formula; case; theory; remark; result
PF3 adsorbed on Si-terminated tetragonal MoSi2(112) precovered with 15.7 Si per nm²; 1.65 nm² cell; rev-vdW-DF2; "the search may have missed a lower arrangement of the layer; the layer is metastable"; "shortest bond from adsorbate P to surface Si 2.33 Å; longest F-P bond length within the adsorbate 1.71 Å"
PF2 adsorbed on Si-terminated NiSi2(111); -; rev-vdW-DF2; -; "shortest bond from adsorbate P to surface Si 2.34 Å; F-P bond length within the adsorbate 1.62 Å"
atomic P adsorbed on Ni/Si-terminated NiSi(010) (axes b < a < c); -; rev-vdW-DF2; -; "shortest bond from adsorbate P to surface Si 2.22 Å; shortest bond from adsorbate P to surface Ni 2.27 Å"
atomic P surface species on the Si-terminated (10-12) face of NbSi₂; -; rev-vdW-DF2; -; "shortest bond from adsorbate P to surface Si 2.24 Å; shortest bond from adsorbate P to surface Nb 2.67 Å"